Calculated properties

| Formula | Symmetry | Case | Functional | Result |
|---|---|---|---|---|
| trigonal zirconium titanium indium nitride ZrTiInN | P3̄m1 | (101̄1) slab | r²SCAN | surface formation energy 1.59 J m-2 |
| monoclinic ordered Hf₀.₅Zr₀.₅O₂ | P2₁/c | - | r2SCAN (on a learned potential's structures, which DFT didn't relax again where its forces were small, with any size correction from that potential's own relaxations) | interstitial Cu migration barrier along the lowest-energy path 0.227 eV |
| Mo3NiB3 | Cmcm | - | r²SCAN | E_form -0.52 eV atom⁻¹ |
| NbMnSi | P-62m | (11-21) surface | r²SCAN | surface formation energy 2.23 J m-2 |